DFT results

O4 Sn3 (space group P21/c) / r²SCAN+rVV10 / exfoliation energy: 25.4 meV/Å²
As3 Rb2 Rh4 Si1 (space group P4mm) / r²SCAN / bulk modulus: 50 GPa
Co6 Ge6 Ti1 (space group P6/mmm) / the RPA on the rivals' mixture (on r²SCAN's orbitals) / energy above the rivals' mixture by the RPA: -21 meV per atom
Al1 As2 Ca1 Na1 (space group Cmc21) / r²SCAN+rVV10 / volume: 24.2 Å³/atom
L10 PtZn (space group P4/mmm), (102) facet / r²SCAN / work function: 4.68 eV
Ag1 O6 Ta1 Te1 (space group P312), (0001) facet / r²SCAN (remark: may be polar) / surface energy: 0.60 J/m2
Ba1 S3 Th1 (space group Pnma) / r²SCAN / shear modulus: 35 GPa / Young's modulus: 89 GPa
Rb4AsBr3 (space group P21) / r²SCAN+rVV10 / theoretical band gap: 0.95 eV
Hf2 S4 Tl1 (space group Pnma), (100) facet / r²SCAN / adsorption energy of whole H2 in r2SCAN: -0.14 eV
gamma-TiAl / r²SCAN (remark: the magnetic order is undecided) / largest atomic moment: 0.40 μB / magnetisation: 0.00 T / size of the spin polarisation at Fermi level: 0.00 % / lead of parallel spins over the best other order: -1 meV per magnetic atom
Bi2 K1 (space group C2/m) / r²SCAN+rVV10 / shear modulus: 10 GPa / Young's modulus: 25 GPa
Ba2SrMgTa2O9 (space group P63/mmc), (10-14) surface / r²SCAN / surface energy: 1.05 J/m2